{"formula": "gas-phase protolysis Ti(CH3)(NH2)Cp2 + NH3 → Ti(NH2)2Cp2 + CH4", "xc": "transition-state theory with Eckart tunneling on r2SCAN-D4//ωB97X-D3(BJ)", "remark": "the same calculation in ωB97M-V missed its lab check on rates", "log10 k_HPL at 100 °C (k in cm³/molecule/s)": -32.1, "log10 k_HPL at 200 °C (k in cm³/molecule/s)": -28.1, "log10 k_HPL at 300 °C (k in cm³/molecule/s)": -25.4, "log10 k_HPL at 400 °C (k in cm³/molecule/s)": -23.5}
{"formula": "cubic O3Y2", "case": "vacancy–nitrogen defect pair (V_O–N_O), charge +2, spin 1/2, about C1 symmetry, nucleus: Y with 4 O at 2.16 to 2.24 Å and 1 N at 2.21 Å, 2.21 Å from the atom with the most spin", "xc": "HSE06 hybrid DFT", "N↑ − N↓ in the atom's Voronoi cell [electrons]": 0.027, "net s-electron spin within the atom's projector augmented-wave sphere [electrons]": 0.004, "PAW-sphere p spin population of the atom [electrons]": 0.034, "d-orbital spin population in the atom's PAW sphere [electrons]": 0.029, "f-projected spin magnetization within the atom's PAW sphere [electrons]": 0.009}